InGa₃Al₂As₆ (P1), Liᵢ×, 36-atom simulation cell, with respect to the elemental phases by r2SCAN+D3(BJ) -> defect formation enthalpy ΔHf 0.43 eV